## gaseous ScBr, name: scandium monobromide
G0W0@ωB97X-D3(BJ)//ωB97X-D3(BJ) results
remark: not checked against measurements; a ground state's spin is unsure
binding energy of the occupied level numbered 1 from the HOMO, degenerate sets counted once: 6.7 eV
binding energy of the occupied level numbered 2 from the HOMO, degenerate sets counted once: 7.0 eV
binding energy of the occupied level numbered 3 from the HOMO, degenerate sets counted once: 10.2 eV
binding energy of the occupied level numbered 4 from the HOMO, degenerate sets counted once: 11.0 eV
binding energy of the occupied level numbered 5 from the HOMO, degenerate sets counted once: 22.6 eV
binding energy of the occupied level numbered 6 from the HOMO, degenerate sets counted once: 37.6 eV

## reaction Ir(acac)(CO)2* → Ir(CH3C(O)CC(CH3)O)(CO)2* + H* on Ir(211) precovered with 5.5 H per nm², 1.82 nm² cell, acac: acetylacetonate
rev-vdW-DF2 results
remark: the barrier may be far too high, as the path may not begin at the reactant's lowest pose
transition-state C–H bond length for the bond being broken: 1.56 Å
magnitude of the imaginary frequency at the transition state in the rigid-slab approximation: 761 1/cm
total net Bader charge of the adsorbed species in the TS geometry: -0.14 e
ZPE(TS) − ZPE(reactant state): -0.16 eV

## amorphous In-Ga-Zn oxide (In:Ga:Zn = 1:1:2), O atom (bonded to 1 In, 1 Ga and 1 Zn; 3.41 Å from the defect) at an O vacancy holding two H (charge +2; as one H on metal and a hydroxyl; the missing O was bonded to 1 Ga and 2 Zn; nearest metals Ga at 1.9 Å, Zn at 2.0 Å, Zn at 2.5 Å, Ga at 3.3 Å and Zn at 3.4 Å)
LAK on r²SCAN geometries results
remark: such values missed their lab check; a learned potential made the glass; the sign means little, as η is near 1
¹⁷O C_Q: 4.28 MHz

## combined attack of HF and H<sub>3</sub>O⁺ on a WO<sub>2</sub>(OH)-OWO<sub>2</sub>OH cluster representing WO<sub>3</sub> with W–O bond rupture in aqueous medium, 3 additional explicit water molecules, 1 M preassociated etchant, incoming ligand binds to the metal first
LC-ωPBE-D3(BJ)/SMD//B3LYP-D4 results
remark: this method missed its lab check; no saddle was found, so a constrained structure stands in for it; includes the metal's uptake of water; the metal may hold too few waters; forms with a further bridge, which can be much lower, were left out
Gibbs energy at 25 °C of the second transition state, where the tungsten–oxygen bond breaks, referenced to infinitely separated reactants: -13.2 kJ mol⁻¹